Simulation summary

- hafnium titanate(11-1) surface in #4: DFT (r2SCAN) γ_surf 1.1 J/m2
- In6Cu3TlSiTe13(010) surface in #1: r²SCAN+rVV10 γ_surf 0.4 J/m2
- Y2ZrNb2B10 in P6mm, (10-15) surface: DFT (r2SCAN) γ_surf 2.5 J/m2
- SnMgP2(211) surface in #115: DFT (r2SCAN) (remark: may be polar) γ_surf 0.8 J/m2
- MgSi9C9 in P3m1, (0001) surface: DFT (PBEsol) (remark: may be polar) γ_surf 1.9 J/m2
- PtAcSb(10-13) surface in #194: DFT (r2SCAN) γ_surf 0.9 J/m2
- molybdenum triiodide(021) surface in #59: r²SCAN+rVV10 γ_surf 0.1 J/m2
- In6AsP5(21-30) surface in #157: r²SCAN+rVV10 γ_surf 0.8 J/m2